First-principles data

crystal & symmetry & case & method & remark & result \\
\hline
monoclinic AlScN2 & #12 & +3% (001) biaxial strain, out-of-plane dimension fixed & PBEsol & - & lowest optical phonon at the zone centre (negative if imaginary) 97.64 cm⁻¹; mean electronic relative permittivity 8.248; long-wavelength refractive index (mean over directions) 2.872 \\
orthorhombic FeAsCl & #31 & - & PBEsol & - & lowest optical phonon at the zone centre (negative if imaginary) 122.0 cm⁻¹ \\
hexagonal barium titanate & - & uniaxial strain ∥ [1-100]: +2% & PET-MAD-S 1.6 (machine-learned potential) & - & lowest optical phonon at the zone centre (negative if imaginary) -156.6 cm⁻¹ \\
zinc-blende cadmium telluride & #216 & +2.4% equibiaxial strain in (001) & PBE+D3(BJ) & - & lowest optical phonon at the zone centre (negative if imaginary) 140.0 cm⁻¹ \\
hexagonal SnGe3 & #187 & - & MACE-MPA-0 (machine-learned potential) & - & lowest optical phonon at the zone centre (negative if imaginary) 38.20 cm⁻¹ \\
tetragonal Al5Sb4As & #82 & - & PET-MAD-S 1.6+D3(BJ) (machine-learned potential) & - & lowest optical phonon at the zone centre (negative if imaginary) 80.89 cm⁻¹ \\
tetragonal HZO & #115 & +2.4% equibiaxial strain in (001) & PBEsol & doubtful & lowest optical phonon at the zone centre (negative if imaginary) -35.38 cm⁻¹ \\
tetragonal CuCo2 & #140 & - & PET-OMat-S (machine-learned potential) & - & lowest optical phonon at the zone centre (negative if imaginary) -43.35 cm⁻¹ \\
NiAs-type nickel bismuthide & #194 & uniaxial strain ∥ [0001]: +2% & PBEsol & - & lowest optical phonon at the zone centre (negative if imaginary) 96.21 cm⁻¹ \\
trigonal Ge2C & #164 & - & r2SCAN & - & lowest optical phonon at the zone centre (negative if imaginary) 69.73 cm⁻¹ \\
γ′-Co3Ta & - & - & PBE & - & lowest optical phonon at the zone centre (negative if imaginary) 164.9 cm⁻¹ \\
monoclinic Pt5Ge2Si3 & #12 & - & MACE-MPA-0 (machine-learned potential) & - & lowest optical phonon at the zone centre (negative if imaginary) -40.78 cm⁻¹ \\
monoclinic Ni2GeSi & #4 & - & PET-OMat-S (machine-learned potential) & - & lowest optical phonon at the zone centre (negative if imaginary) 87.61 cm⁻¹ \\
BaCaTi2O6 & P4/mmm & - & rigid-ion Morse (force field) & - & lowest optical phonon at the zone centre (negative if imaginary) 101.5 cm⁻¹ \\
trigonal GaInAs2 & #156 & -1.6% equibiaxial strain in (0001) & MACE-MPA-0 (machine-learned potential) & - & lowest optical phonon at the zone centre (negative if imaginary) 37.35 cm⁻¹ \\
orthorhombic ZnMg3O4 & #47 & uniaxial strain ∥ [100]: -1% & PBEsol & - & lowest optical phonon at the zone centre (negative if imaginary) 152.6 cm⁻¹; mean electronic relative permittivity 3.616 \\
2H-SiC & P63mc & - & LDA & - & lowest optical phonon at the zone centre (negative if imaginary) 260.2 cm⁻¹ \\
Si3Ge5 & Pmm2 & +1.5% biaxial strain in the (100) plane & GFN1-xTB (tight binding) & - & lowest optical phonon at the zone centre (negative if imaginary) 68.98 cm⁻¹ \\
Li4NiHg2Sn & R3m & - & PBEsol & - & lowest optical phonon at the zone centre (negative if imaginary) 51.98 cm⁻¹ \\
orthorhombic Sn2GeSiO8 & #35 & - & PBE & - & lowest optical phonon at the zone centre (negative if imaginary) 137.5 cm⁻¹ \\
orthorhombic SnGeO4 & #65 & uniaxial strain ∥ [010]: +2.4% & r2SCAN & - & lowest optical phonon at the zone centre (negative if imaginary) 137.4 cm⁻¹ \\
trigonal barium iodide & #164 & - & PBE+D3(BJ) & - & lowest optical phonon at the zone centre (negative if imaginary) 69.17 cm⁻¹; mean electronic relative permittivity 3.498; long-wavelength refractive index (mean over directions) 1.870; birefringence (extraordinary less ordinary index) -0.085 \\
orthorhombic GeHfO4 & #65 & - & PBE & - & lowest optical phonon at the zone centre (negative if imaginary) 138.1 cm⁻¹; mean electronic relative permittivity 4.709 \\
trigonal ZnCdMg2Se4 & #156 & - & BLYP+D3(BJ) & - & lowest optical phonon at the zone centre (negative if imaginary) 33.02 cm⁻¹ \\
wurtzite aluminum nitride & #186 & uniaxial ε_[11-20] = +2%, ε⊥ = 0 & PBE & - & lowest optical phonon at the zone centre (negative if imaginary) 237.3 cm⁻¹ \\
orthorhombic GeSiO4 & #65 & - & SevenNet-l3i5 (machine-learned potential) & - & lowest optical phonon at the zone centre (negative if imaginary) 189.8 cm⁻¹ \\
ReO3-type tungsten trioxide & - & -3% equibiaxial strain in (110) & PBEsol & - & lowest optical phonon at the zone centre (negative if imaginary) -307.9 cm⁻¹ \\
orthorhombic zinc metatitanate & #33 & +3% (001) biaxial strain, out-of-plane dimension fixed & rigid-ion Morse (force field) & doubtful & lowest optical phonon at the zone centre (negative if imaginary) 56.94 cm⁻¹ \\
cubic germanium dioxide & #205 & under 3 GPa pressure & CHGNet 0.3.0+D3(BJ) (machine-learned potential) & - & lowest optical phonon at the zone centre (negative if imaginary) 161.1 cm⁻¹ \\
trigonal InCuNi & #156 & - & SevenNet-0 (machine-learned potential) & - & lowest optical phonon at the zone centre (negative if imaginary) 55.81 cm⁻¹ \\
tetragonal Zn5Ag2Mn3 & #123 & - & MACE-MPA-0 (machine-learned potential) & - & lowest optical phonon at the zone centre (negative if imaginary) 47.40 cm⁻¹ \\
tetragonal copper(I) sulfide & #96 & - & PET-OMat-S (machine-learned potential) & - & lowest optical phonon at the zone centre (negative if imaginary) 46.99 cm⁻¹ \\